First-principles data

PBEsol predicts that the (100) surface of Ga5As4Sb (I-4) (13.6 Å film) has an E_vac − E_VBM of 4.71 eV.

PBEsol gives the (110) facet of Ga1 Hf2 Zn2 (Cmmm, #65) (slab thickness = 8.0 Å) a computed band gap of 0.00 eV.

LDA gives neutral Zn_Cd (next to 4 S) in ordered Cd0.25Zn0.75S0.75Se0.25 (P3m1, #156) (supercell of 48 atoms) a computed maximum bandgap in the neighbourhood of the Fermi energy of 0.495 eV and a computed E_gap (HOMO-LUMO) of 0.495 eV.

r2SCAN gives the (101) surface of Nb2Pd (I4/mcm) (6.0 Å film) a vacuum work function of 4.20 eV.

MACE-MPA-0 (machine-learned potential) predicts that the (10-10) surface of Zr3Co2Cu3 (P-62m) (17.0 Å film) has a γ_surf of 2.08 J m⁻².

HSE06 gives neutral Cu_As in As1 Cu1 Ge1 Se1 (R3m, #160) (supercell of 28 atoms) a DOS near E_F (about ±0.4 eV) of 0.185 states/eV per atom.

r2SCAN gives O4 Ta1 W1 (Pmn21, #31) an a-axis length of 2.766 angstrom, a unit-cell parameter b of 9.934 angstrom, a c-axis lattice parameter of 4.967 angstrom, a theoretical density of 10.43 g/cm3, an average distance from each atom to its closest neighbor of 1.979 angstrom and a smallest interatomic separation of 1.945 angstrom.

MACE-MPA-0 (machine-learned potential) gives V3Mo2Rh (P4/mmm) (remark: without LO-TO splitting) a top zone-centre optical mode of 308 cm^-1.

r²SCAN+rVV10 gives Cu1 Ti3 (P4/mmm, #123) a DOS near E_F (about ±0.2 eV) of 0.841 states/eV per atom and an average band velocity magnitude at E_F of 2.177 10⁵ m/s.

HSE03 predicts that the (110) facet of Al1 Co1 Cu1 Ir1 (F-43m, #216) (slab thickness = 6.2 Å) has a vacuum work function of 4.78 eV.

HSE06 gives Cu2 Ni1 Si1 (I-4m2, #119) a DOS near E_F (about ±0.4 eV) of 0.297 states/eV per atom.

PET-MAD-S 1.6 (machine-learned potential) predicts that LiAg4Cu (Amm2) has a V/N of 16.0 Å³ per atom.